## Si-rich hydrogenated amorphous silicon nitride (a-SiN:H, 13 at.% H, Si52N56H16 supercell), one H2O molecule, guest stationary in the most stable position of one cell, its centre 1.98 Å from the nearest atom of the empty glass, nearest guest–host pair H–H at 1.79 Å
r2SCAN+rVV10 results
remark: the glass is a bond-switching model; for the intact gas, which may also react with the glass
ω_harm of the guest (7th highest mode, fixed host): 290 cm^-1
ω_harm of the guest (8th highest mode, fixed host): 210 cm^-1
ω_harm of the guest (9th highest mode, fixed host): 150 cm^-1

## BCl6Sc4 [Pbam, orthorhombic], at the r2SCAN equilibrium geometry, lattice constants ordered c < a < b
r2SCAN results
ballistic-limit conductance per cross-sectional area, current crossing the (001) plane: 0.250 ×10¹⁵ S/m²
ballistic-limit conductance per cross-sectional area, current crossing the (100) plane: 0.0392 ×10¹⁵ S/m²
ballistic-limit conductance per cross-sectional area, current crossing the (010) plane: 0.0422 ×10¹⁵ S/m²
ballistic-limit conductance per cross-sectional area, current crossing the (110) plane: 0.0451 ×10¹⁵ S/m²
ballistic-limit conductance per cross-sectional area, current crossing the (101) plane: 0.240 ×10¹⁵ S/m²
ballistic-limit conductance per cross-sectional area, current crossing the (011) plane: 0.241 ×10¹⁵ S/m²

## gaseous WCl5(PMe3), name: pentachloro(trimethylphosphine)tungsten
ωB97M-V without VV10//ωB97X-D3(BJ) results
net dipole moment: 6.79 D

## amorphous gallium-zinc oxide (5:1 Ga:Zn), Zn atom (bonded to 5 O; 3.93 Å from the defect) at interstitial H (charge -1; as H on metal; nearest metals Ga at 1.6 Å, Ga at 2.4 Å, Ga at 2.9 Å, Ga at 3.0 Å and Zn at 3.1 Å)
r2SCAN results
remark: such values missed their lab check; a learned potential made the glass; usually not the lowest form at this charge
⁶⁷Zn quadrupolar coupling constant C_Q: 9.4 MHz
EFG asymmetry parameter η: 0.87

## Ir2P [Fm-3m, cubic]
r2SCAN results
remark: not checked against measurements; the lattice has imaginary phonons at 295 K in one or more functionals
λep: 0.247
transport e-ph coupling strength λtr: 0.214
Allen-Dynes logarithmic average phonon frequency: 15.2 meV

## Cu2O [Pn-3m], H on O's site, in the growth that favours it most, with chemical potentials relative to the elements of -0.78 eV for H and -1.57 eV for O
r2SCAN with HSE06 band edges results
remark: not checked against measurements
formation energy at the VBM for charge state +1: 1.01 eV
formation energy at the VBM for charge state 0: 2.15 eV
formation energy at the VBM for charge state -1: 3.80 eV
formation energy (EF = Eg/2): 2.03 eV

## free-standing (100) film of 8 cation layers cut from body-centred tetragonal (P42/mnm) ZnO, indices based on a 5.5 × 5.5 × 3.3 Å unit cell, bare surfaces
r2SCAN+rVV10 results
remark: not checked against measurements; the k-mesh can miss a band edge
mean IE of the two faces: 5.84 eV
electron affinity referenced to the mean vacuum level of the two surfaces: 4.72 eV
calculated band gap (counting any surface states): 1.1 eV

## initially adsorbate-free (10-10) face of β-Si3N4 following replacement of nitrogen by oxygen (2 N out and 3 O in per event, 6.0 events/nm²), reaction 2 N(surface) + 3 H2O(g) → 3 O(surface) + 2 NH3(g), 1.32 nm² slab cell
HSE06//r2SCAN+rVV10 results
remark: not checked against measurements; the slab may be too thin
integral reaction energy at this coverage, averaged from zero coverage: -5.18 eV
coverage-averaged reaction energy, 4.5 nm⁻² → this coverage: -1.61 eV

## wurtzite AlN, Mn incorporated on the Al sublattice (Mn_Al)
r2SCAN with HSE06 band edges results
remark: this method missed its lab check
highest stable charge q: 2 e
lowest stable net charge: -1 e

## Ir [Fm-3m], P on Ir's site at the top of the slip by 1/6[11-2] on (111)
RPBE on r2SCAN geometries results
remark: not checked against measurements; a lower structure may be missing
segregation energy at the site closest to the fault plane (negative = bound): -0.438 eV

## β-Ga2O3 [C2/m], Ni on Ga's site, on the Ga site with 6 O neighbours at a mean 2.00 Å, net spin 1 μB at charge 0 and 2 μB at charge -1
r2SCAN results
remark: such energies were too low in their lab check
Eem for electron capture at q = 0 (vertical, if radiative): 0.62 eV
vertical photoionisation energy for electron release from charge state -1: 2.53 eV

## gaseous Ru(CO)4(SMe2)
ωB97M-V//PBE0-D3(BJ) results
ground-state spin multiplicity: 1

## 4H-CSi, N-F pair (N_C–F_C), 4H polytype, charge -1, spin 1/2, on the hexagonal site of C and the quasi-cubic site of C, about C1 symmetry, nucleus: Si with 3 C at 1.88 to 1.96 Å and 1 F at 2.01 Å, with the most spin
DD-PBE0 on HSE06 geometries results
net unpaired spin inside the atomic Voronoi polyhedron: 0.241 electrons

## Si2Zr [Cmcm, orthorhombic], randomly located zirconium vacancy defects (V_Zr), 5.9 defects per 100 lattice sites, i.e. 18% of the Zr sublattice
r2SCAN on PBEsol geometries results
density of states at the Fermi level: 0.27 states/(eV atom)

## pair of neutral As and Ir atoms in vacuum, collision: head-on, energy: CM frame, electronic state: lowest found
scalar-relativistic Hartree-Fock results
remark: not checked against measurements; lacks spin-orbit coupling, which matters here
distance of closest approach r0 at E = 1 eV: 1.978 angstrom
distance of closest approach r0 at E = 3 eV: 1.836 angstrom
distance of closest approach r0 at E = 10 eV: 1.622 angstrom
distance of closest approach r0 at E = 30 eV: 1.407 angstrom
distance of closest approach r0 at E = 100 eV: 1.153 angstrom
distance of closest approach r0 at E = 300 eV: 0.914 angstrom

## yttrium aluminum garnet (Al5O12Y3), interstitial Cl (Cl_i)
r2SCAN results
remark: the guest may have taken a host atom's site; this charge state isn't settled
nearest-neighbour Cl–Al distance, charge state -1: 2.21 angstrom